Calculated properties

amorphous Al2O3 between W(110) electrodes with 6.2 more O per nm², H on O's site (1.5 Å into the amorphous Al2O3 from the electrode's outer plane; nearest its centre are H at 0.0 Å, W at 1.8 Å and Al at 1.8 Å) in a stack by PBEsol on r2SCAN geometries (remark: atoms' shifts narrowly missed their lab check; one small model of the interface; the stack has a lower, rebuilt form; includes a wider rearrangement of the stack; atoms move off their sites) -> defect-induced W 4f core-level binding energy shift (initial-state approximation, mean of 2 atoms at 3.4 Å from the defect centre) 0.14 eV, defect-induced initial-state ΔEB(Al 2p) for one atom at a distance of 3.4 Å from the defect center 0.22 eV